Calculated properties

At the r²SCAN+U level, MnCrNbO₆ (P4₂nm, #102) shows a shear modulus of 115 GPa and a Young's modulus of 295 GPa.